First-principles data

Ge2Sb2Se5 (space group P-3m1) was studied in r2SCAN+rVV10, where its mean vibrational wavenumber of the Ge sublattice equals 125 cm^-1, its mean vibrational wavenumber of the Sb sublattice equals 94 cm^-1 and its mean vibrational wavenumber of the Se sublattice equals 118 cm^-1.